Calculated properties

Calculations on orthorhombic In2Al2NP3 (Pmm2, no. 25) (+1.5% strain applied along the [010] axis) with PET-OMAD-S (machine-learned potential) yield a lowest Γ-point phonon frequency excluding acoustic modes (imaginary reported as negative) of 66.12 cm^-1.
Calculations on rhombohedral CsRbS (R-3m, no. 166) with PBEsol yield an a-axis length of 5.526 Å, a unit-cell edge length c of 27.33 Å, a density ρ of 3.453 g/cm³ and a mean nearest-neighbour distance of 3.332 Å.
Calculations on tetragonal Ni4BC (P4/mmm, no. 123) with PET-OMat-S (machine-learned potential) yield a mean atomic volume of 9.3 Å^3/atom.
With PBEsol, we obtain for orthorhombic In2Au4SbBi (Fmmm, no. 69) a mean atomic volume of 23.1 Å^3/atom.
With PBEsol, we obtain for LiZn2GaS4 (I-42m) (remark: without LO-TO splitting) a highest optical phonon frequency at Γ of 406 cm^-1.
With GFN1-xTB (tight binding), we obtain for hexagonal ordered Ge0.25Si0.75 (P-6m2, no. 187) (-2% equibiaxial strain in (0001)) a calculated minimum vertical band gap of 0.788 eV.
With LDA, we obtain for GaAl5P5Sb (P3m1) a mean atomic volume of 21.2 Å^3/atom.
Calculations on hexagonal Fe3PbSn2 (P6/mmm, no. 191) with PBEsol (remark: not the ground state) yield a net spin moment of 0.93 μB per atom.